## InGaN2 (indium gallium nitride) in P3m1, (11-20) face, 10.1 Å film
PET-MAD-S 1.6 (machine-learned potential) results
surface energy γ: 1.4 J/m²

## (11-20) AsGa3PSb surface in P3m1, 8.0 Å film
LDA results
surface energy γ: 0.7 J/m²

## (010) orthorhombic platinum silicide surface, 3.6 Å film
LDA results
remark: doubtful: it includes the strain energy of another functional's geometry
surface energy γ: 1.6 J/m²

## (110) C11b CuHf2 surface, 6.6 Å film
r2SCAN+rVV10 results
remark: doubtful: it includes the strain energy of another functional's geometry
surface energy γ: 2.3 J/m²